Computed values

LDA on r2SCAN+rVV10 geometries predicts that the short-circuited Pt/o-Hf0.5Zr0.5O2/Pt heterostructure (polar Pca2_1 phase, all layers (111)-oriented) (6 cation planes thick, ordered alloy, fcc Pt strained to fit the film, abrupt single-domain model, polarization counted from cubic fluorite, with Si in place of all the outermost cations at its top interface) (remark: not checked against measurements; an electrode reconstructed; rough, as the potential in the film isn't linear) has a change in mean electron barrier of both interfaces on polarization reversal (P_up − P_down) of -0.91 eV.
RPBE on r2SCAN+rVV10 geometries predicts that a short-circuited TiN(111)/ZrO2(001)/TiN(111) capacitor with a polar Pca2_1 film and Ti-terminated electrodes (8 cation planes thick, rock-salt TiN strained to fit the film, abrupt single-domain model, polarization counted from cubic fluorite, with 1 O added for each outermost cation at its top interface) (remark: not checked against measurements) has a change in mean electron barrier of both interfaces on polarization reversal (P_up − P_down) of 0.10 eV and an energy of the up-polarized state relative to the down-polarized state of -0.24 J m⁻².
r2SCAN+rVV10 gives an orthorhombic (Pca2_1) ZrO2(111) ferroelectric capacitor with Ru(0001) electrodes at zero bias (6 cation planes thick, hcp Ru strained to fit the film, abrupt single-domain model, polarization counted from cubic fluorite, with 1/2 H added for each outermost cation at its top interface) (remark: not checked against measurements) a change in mean electron barrier of both interfaces on polarization reversal (P_up − P_down) of -0.12 eV, an energy of the up-polarized state relative to the down-polarized state of -0.18 J m⁻² and a V_top for equally stable P↑ and P↓ states (first order) of 0.26 V.
PBEsol on r2SCAN+rVV10 geometries predicts that a short-circuited TaN(111)/Hf0.5Zr0.5O2(001)/TaN(111) capacitor with a polar Pca2_1 film and Ta-terminated electrodes (8 cation planes thick, ordered alloy, rock-salt TaN strained to fit the film, abrupt single-domain model, polarization counted from cubic fluorite, with 1/2 O added and 1/2 H added for each outermost cation at its top interface) (remark: not checked against measurements; an electrode reconstructed; a band edge may be pinned at the Fermi level) has a change in mean electron barrier of both interfaces on polarization reversal (P_up − P_down) of 0.09 eV.
LDA on r2SCAN+rVV10 geometries predicts that a short-circuited TiN(111)/Hf0.5Zr0.5O2(001)/TiN(111) capacitor with a polar Pca2_1 film and Ti-terminated electrodes (8 cation planes thick, ordered alloy, rock-salt TiN strained to fit the film, abrupt single-domain model, polarization counted from cubic fluorite, with Al in place of the metal of the electrode's first plane at its top interface) (remark: not checked against measurements; electrons in the film probably pin an interface's barrier) has a change in mean electron barrier of both interfaces on polarization reversal (P_up − P_down) of 0.06 eV.
r2SCAN+rVV10 predicts that an orthorhombic (Pca2_1) HfO2(111) ferroelectric capacitor with Ru(0001) electrodes at zero bias (6 cation planes thick, hcp Ru strained to fit the film, abrupt single-domain model, polarization counted from cubic fluorite, with 1/2 H added for each outermost cation at its top interface) (remark: not checked against measurements) has a change in mean electron barrier of both interfaces on polarization reversal (P_up − P_down) of -0.14 eV, an energy of the up-polarized state relative to the down-polarized state of -0.16 J m⁻² and a V_top for equally stable P↑ and P↓ states (first order) of 0.24 V.